{"compound": "HfO2", "space_group": "No. 29", "system": "Ta atom occupying a Hf lattice site neighboring a N atom occupying an O lattice site (TaHf–NO), charge +1, spin 1/2, on the O site with 3 Hf at a mean 2.10 Å, about C1 symmetry, nucleus: Hf with 6 O at 2.03 to 2.24 Å and 1 N at 2.25 Å, 2.25 Å from the atom with the most spin", "method": "r²SCAN on HSE06 geometries", "remark": "hardly checked against measurements for such a metal; the electron may be partly the host's own; the isotropic part lacks core polarization", "isotropic component of the ¹⁷⁷Hf hyperfine tensor [MHz]": -16.5, "¹⁷⁷Hf anisotropic hyperfine parameter b (A∥ = a + 2b) [MHz]": -0.64}